{"compound": "MgAg contact to AlGaN2(0001)", "method": "r²SCAN", "interface energy [J/m²]": 1.07}
{"compound": "YIn3 contact to Si(001)", "method": "r²SCAN", "interface energy [J/m²]": 0.69}
{"compound": "Er2Pt on InGaAs2(001)", "method": "r²SCAN", "interface energy [J/m²]": -1.89}
{"compound": "Pt2Si contact to Si(110), with interfacial P", "method": "r²SCAN", "interface energy [J/m²]": 0.38}
{"compound": "NiSb contact to GaN(10-10)", "method": "r²SCAN", "interface energy [J/m²]": 1.72}
{"compound": "VB2 contact to ZnS(110)", "method": "r²SCAN", "interface energy [J/m²]": 1.25}
{"compound": "TaMoN contact to InAlP2(001)", "method": "r²SCAN", "interface energy [J/m²]": 0.32}
{"compound": "TaB contact to SiGe(110)", "method": "r²SCAN", "interface energy [J/m²]": 1.70}
{"compound": "Mg3La contact to c-BN(110)", "method": "r²SCAN", "interface energy [J/m²]": 2.69}
{"compound": "PtSi contact to Ga2AsSb(001)", "method": "r²SCAN", "interface energy [J/m²]": 0.53}
{"compound": "ZrSi contact to Si(110), with interfacial S", "method": "r²SCAN", "interface energy [J/m²]": 1.09}
{"compound": "V5Si3 contact to InP(110)", "method": "r²SCAN", "interface energy [J/m²]": 1.19}
{"compound": "NbNi3 contact to α-Ga2O3(0001)", "method": "r²SCAN", "interface energy [J/m²]": 1.54}
{"compound": "Cr3Si contact to Si(001), with interfacial Au", "method": "r²SCAN", "interface energy [J/m²]": 1.68}
{"compound": "NiAs2 on AlSb(001)", "method": "r²SCAN", "interface energy [J/m²]": 0.78}
{"compound": "Hf contact to H-terminated diamond(001)", "method": "r²SCAN", "interface energy [J/m²]": 2.17}
{"compound": "ScIn3 contact to AlGaN2(0001)", "method": "r²SCAN", "interface energy [J/m²]": 0.50}
{"compound": "NbCrN contact to AlSb(001)", "method": "r²SCAN", "interface energy [J/m²]": 0.32}
{"compound": "YNi3 contact to α-Ga2O3(0001)", "method": "r²SCAN", "interface energy [J/m²]": -3.46}
{"compound": "Sr5Si3 contact to Si(110), with interfacial In", "method": "r²SCAN", "interface energy [J/m²]": 0.29}
{"compound": "Rh contact to InGaP2(110)", "method": "r²SCAN", "interface energy [J/m²]": -1.76}
{"compound": "LaC2 contact to ZnO(0001)", "method": "r²SCAN", "interface energy [J/m²]": -2.60}
{"compound": "PdGa5 contact to AlGaSb2(110)", "method": "r²SCAN", "interface energy [J/m²]": 0.58}
{"compound": "ScSb on β-Ga2O3(100)", "method": "r²SCAN", "interface energy [J/m²]": -2.43}
{"compound": "Ni3Sn4 on AlGaN2(10-10)", "method": "r²SCAN", "interface energy [J/m²]": 1.92}
{"compound": "NbRh3 contact to 4H-SiC(000-1)", "method": "r²SCAN", "interface energy [J/m²]": 1.02}
{"compound": "WIr3 contact to Ga2AsP(001)", "method": "r²SCAN", "interface energy [J/m²]": 1.39}
{"compound": "V3Si contact to GaSb(001)", "method": "r²SCAN", "interface energy [J/m²]": 1.33}
{"compound": "ScCu2Ga contact to c-BN(001)", "method": "r²SCAN", "interface energy [J/m²]": 3.10}
{"compound": "ScPd on F-terminated diamond(001)", "method": "r²SCAN", "interface energy [J/m²]": -2.31}
{"compound": "YTe contact to AlSb(001)", "method": "r²SCAN", "interface energy [J/m²]": -0.10}
{"compound": "Tb on ZnS(001)", "method": "r²SCAN", "interface energy [J/m²]": -3.52}